terbium cobalt germanide (Tb<sub>2</sub>Co<sub>3</sub>Ge<sub>5</sub>) (space group Ibam), (010) slab by PBEsol → E<sub>surf</sub> 1.33 J m⁻²
Fe<sub>6</sub>Ga<sub>5</sub> intermetallic (space group C2/m), (20-1) slab by r2SCAN → E<sub>surf</sub> 1.69 J m⁻²
STe<sub>3</sub>Y<sub>3</sub> (space group I4<sub>1</sub>32) by r2SCAN → energy width of the hyperbolic regime 0.00 eV, chroma in the L*a*b* color space 4, CIELAB lightness 59, a* (redness/greenness) 4, b* 1, lowest principal plasma energy 2.40 eV
ordered GeTe<sub>0.75</sub>S<sub>0.25</sub> (space group P2/c) by r2SCAN → ρ<sub>calc</sub> 5.52 g/cm³, signed distance to the hull of all other phases (positive above) 94 meV per atom, E<sub>coh</sub> per atom 3.19 eV per atom
rhombohedral YOF (space group R-3m) by the Bethe-Salpeter equation for an X-ray absorption spectrum (on r²SCAN's bands) → BSE-calculated cross-section σ at the first peak of the oxygen K-edge NEXAFS spectrum 1.95 Mb
zinc-blende BeSe (space group F-43m) by r²SCAN+rVV10 → ρ<sub>calc</sub> 4.28 g/cm³, signed distance to the hull of all other phases (positive above) -943 meV per atom, E<sub>coh</sub> per atom 4.24 eV per atom [experimental value: density 4.315 g/cm³ (sphalerite), cohesive energy 725 kJ/mol (heats of formation)]
magnesium cobalt fluoride (MgCoF<sub>6</sub>) (space group R-3) by r²SCAN+U (remark: without scattering by spins) → a-axis lattice thermal conductivity κ<sub>lat</sub> at room temperature (r2SCAN+U, phonon BTE) 7.78 W/mK, lattice thermal conductivity along the b axis at room temperature (BTE, r2SCAN+U) 7.78 W/mK, lattice thermal conductivity along the c axis at room temperature (BTE, r2SCAN+U) 10.72 W/mK, largest principal value of the r2SCAN+U BTE lattice thermal conductivity tensor at room temperature 10.72 W/mK, average κ<sub>L</sub> at room temperature without isotope scattering (r2SCAN+U, phonon BTE) 8.77 W/mK
Ce4MgN5 (space group I4/m) by r2SCAN → cell volume per atom 15.6 Å3/atom
Hg2CdTe3 (space group Cc) by HSE06 → theoretical smallest valence-to-conduction band separation at the same k-point 0.41 eV
AgIn2AsTe2 (space group I-4m2) by Boltzmann equation in r²SCAN → fraction of the phonon thermal conductivity carried by interband tunneling at room temperature (r2SCAN BTE) 2.90 %, r2SCAN Boltzmann-equation mean phonon linewidth relative to frequency at room temperature 3.19 %
titanium germanide (Ti<sub>5</sub>Ge<sub>3</sub>) (space group P6<sub>3</sub>/mcm) by G0W0 from r²SCAN → G0W0 electron lifetime at 2 eV 3.5 fs, G0W0 electron inelastic mean free path at 2 eV 0.5 nm, G0W0 electron inelastic mean free path at 5 eV 0.3 nm, G0W0 quasiparticle lifetime of holes 2 eV below the Fermi level 5.1 fs, hole IMFP at 2 eV (G0W0) 1.0 nm
silver mercury bromide (Ag<sub>6</sub>HgBr<sub>8</sub>) (space group Fm-3m), (311) slab by r2SCAN → E<sub>surf</sub> 0.21 J m⁻²
cobalt zinc nitride (Co<sub>7</sub>ZnN<sub>2</sub>) (space group Fm-3m) by r2SCAN → ρ<sub>calc</sub> 8.22 g/cm³, signed distance to the hull of all other phases (positive above) 39 meV per atom, E<sub>coh</sub> per atom 4.40 eV per atom, total DOS at the Fermi energy 0.54 per eV per atom
NiAlTeO6 (space group Pc) by r²SCAN+U → min. optical phonon freq. (Γ point) 139 cm^-1
lanthanum copper silicide (LaCuSi) (space group P6<sub>3</sub>/mmc) by PBEsol → ρ<sub>calc</sub> 6.16 g/cm³, signed distance to the hull of all other phases (positive above) -19 meV per atom, total DOS at the Fermi energy 0.37 per eV per atom
MgZn4Te5 (space group P3m1) by r²SCAN's bands fitted to HSE06's (with spin-orbit coupling) → E<sub>g</sub> used (HSE06+SOC) 1.93 eV
MgMnSe2 (space group P-4m2) by r2SCAN → enthalpy of formation -1.20 eV per atom
kermesite (Sb2OS2) (space group P-1) by strained cells' levels (r²SCAN, without spin-orbit coupling) → electron DP constant 2.6 eV
CoPSe (space group Pbca), temperature: 600, carriers: holes, doping: 19 by phonons at Γ and the response to a field (r²SCAN+rVV10) → relative permittivity ε<sub>r</sub> (static, AMSET input) 22.4, effective polar-optical-phonon (POP) energy 49 meV
LaCrOSe2 (space group Pnma) by r2SCAN → cell volume per atom 19.5 Å3/atom
lanthanum iridium selenide (La<sub>5</sub>IrSe<sub>4</sub>) (space group I4/m) by r2SCAN → bulk elastic modulus 63 GPa
magnesium zinc telluride (Mg<sub>2</sub>ZnTe<sub>3</sub>) (space group Cmc2<sub>1</sub>) by r2SCAN → cell volume per atom 32.0 Å3/atom
Ag2FeGeS4 (space group Pmn21) by r2SCAN → bulk elastic modulus 63 GPa
CNZr<sub>4</sub> (space group I4<sub>1</sub>md) by r²SCAN, from the Fermi surface → mean free-carrier plasma frequency ω<sub>pl</sub> 3.32 eV